First-principles data

formula; symmetry; system; functional; remark; result
near-interface O vacancy in Al₂O₃/In₀.₅Ga₀.₅As(110); -; 0.3 Å into the amorphous Al2O3 from interface 1, the upper (110) face of In0.5Ga0.5As against Al2O3, at a site bonded to 2 Al + 1 Ga, Fermi level at the VBM of In0.5Ga0.5As, against O2 molecules; HISS; "one site in one model; includes a wider rearrangement of the stack; not converged with the cell's size; not checked against measurements"; E^f (q = 0) 4.15 eV
F_ad on NiSi₂(111) (Si termination); -; weakest-bound F at 5.9 atoms/nm² (3/cell), most stable site, others still adsorbed; rev-vdW-DF2; -; "maximum host-atom displacement induced by all F atoms in the cell 0.14 angstrom; energy cost of the host-lattice distortion caused by all F atoms in the cell together 0.25 eV"
4H-CSi; -; C-Mg pair (Cᵢ–Mg(Si)), quasi-cubic Si site, spin moment 1 μB in charge state -1 and 0 μB in charge state -2; HSE06 + one-dimensional multiphonon theory; such values missed their lab check badly, and real capture can be far faster; "direct multiphonon electron capture cross-section at room temperature, charge state -1 6.7e-17 cm²; direct multiphonon electron capture cross-section at 150 K, charge state -1 1.9e-17 cm²; direct multiphonon electron capture cross-section at 450 K, charge state -1 1.1e-16 cm²; direct multiphonon electron capture coefficient at room temperature for the defect in charge state -1 1.3e-09 cm³/s; activation energy of the electron capture cross-section near 300 K, charge state -1 0.04 eV"
hexagonal La₂O₃; P-3m1; Y-N pair (Y(La)–N(O)), charge 0, spin 1/2, on the O site with 6 La at a mean 2.73 Å, about Cs symmetry, nucleus: La with 6 O at 2.36 to 2.76 Å and 1 N at 2.77 Å, 2.77 Å from the atom with the most spin, mean of 2 alike; r2SCAN on HSE06 geometries; the isotropic part lacks core polarization; "isotropic part of the ¹³⁹La hyperfine tensor 14.7 MHz; lanthanum-139 axial hyperfine parameter b (with A∥ = a + 2b) 12.3 MHz"
initially bare tetragonal SrTiO3(001), SrO-ended, after replacing 5.0 O per nm² by 2 F each; -; removal of one surface atom as TiF4(g), 1.21 nm² cell; r2SCAN+rVV10; "not checked against measurements; a rebuilt layer, which a real surface needn't reach; an upper bound"; energy cost of removal at the easiest site found, with any ligands abstracted from the surface 7.55 eV
C-doped AlSb (F-43m, 6.25% of Sb sites substituted, 1.1×10²¹ cm⁻³); -; ordered neutral dopants, r2SCAN+rVV10 lattice parameters of the pristine host, spin-orbit coupling neglected; TASK on r2SCAN geometries; not checked against measurements; "valence-band shift ΔEv relative to the undoped crystal, aligned at the host cores 0.114 eV; spectral weight retained by the valence band edge 91 %; atom-projected weight of C at the valence band edge EV 1.6 %; EC(doped) − EC(undoped) with the host cores aligned -0.053 eV; retained spectral weight at the conduction band minimum (CBM) 81 %; percentage contribution of carbon to the conduction band minimum (CBM) 2.7 %"
zinc-blende GaP; F-43m; Zn on Ga's site next to Zn on Ga's site, charge -1, spin 1/2, about C2v symmetry, nucleus: Ga with 4 P at 2.34 to 2.37 Å, 4.5 Å from the atom with the most spin, mean of 4 alike; r2SCAN on HSE06 geometries; probably depends on the cell's size; net spin within the atom's Voronoi cell -0.001 electrons
protolytic ligand substitution of Co(CH₂CHCH₂)(CO)₃(g) with HN(CH₃)₂(g) that produces Co(N(CH₃)₂)(CO)₃(g) and releases CH₃CHCH₂(g); -; -; ωB97X-D3(BJ); a ground state's spin is unsure; "entropy change of the reaction at 298 K and 1 bar 51.3 J/(mol K); ZPE contribution to the enthalpy of reaction -14.7 kJ mol⁻¹"
GaInO₄Zn; P2/m; vacancy-Ga pair (Va(In)–Ga(Zn)), cation-ordered structure, In site coordinated by 6 O, average distance 2.19 Å, total magnetic moment 2 μB for q = 0 and 1 μB for q = -1; hybrid DFT (HSE06); "one charge is never the lowest (negative U); the same atoms are lower as another defect; such energies were too low in their lab check"; "vertical luminescence energy for conduction-band electron capture, initial defect charge 0 0.93 eV; optical ionization energy (vertical) for hole detrapping from charge 0 2.09 eV"
baddeleyite (O₂Zr); -; vacancy-Cl pair (Va(O)–Cl(O)), charge +2, spin 1/2, on the O site with 3 Zr at a mean 2.09 Å and the O site with 3 Zr at a mean 2.09 Å, about C1 symmetry, nucleus: Zr with 6 O at 2.05 to 2.27 Å, with the most spin; hybrid DFT (HSE06); not checked against measurements; "quadrupole interaction constant eQV_zz/h for zirconium-91 -42.0 MHz; η 0.60"
WC; P-6m2; free-standing 3.03 nm thick (10-10) film, 24 atomic layers, unlike faces with the top one C-terminated, 300 K, current along [0001], by projection on atomic spheres; DFT (r2SCAN); "magnetic here, unlike the bulk, perhaps spuriously; functionals differ widely on its moments; another spin state competes"; percentage of ballistic conductance due to states more than 75% localized within 5 Å of the surface 50 %
In₂O₃ (amorphous); -; "O atom (bonded to 4 In; 3.02 Å from the defect) at interstitial H (charge -1; as H on metal; nearest metals In at 1.9 Å, In at 2.8 Å, In at 2.8 Å, In at 3.1 Å and In at 3.5 Å)"; HSE06 on r2SCAN geometries; "such values missed their lab check; a learned potential made the glass; usually not the lowest form at this charge; the sign means little, as η is near 1"; ¹⁷O C_Q 2.09 MHz